At the r²SCAN level, an O atom (bonded to 1 In, 1 Ga and 1 Zn; 3.67 Å from the defect) at interstitial H (charge -1; as H on metal; nearest metals Zn at 1.7 Å, In at 1.9 Å, Zn at 2.9 Å, In at 2.9 Å and In at 3.4 Å) in InGaZnO4 in a low-density amorphous state at 5.53 g/cm³ (remark: such values missed their lab check; a learned potential made the glass; usually not the lowest form at this charge) shows a quadrupole coupling C_Q of ¹⁷O of 4.00 MHz and a field-gradient asymmetry η of 0.50.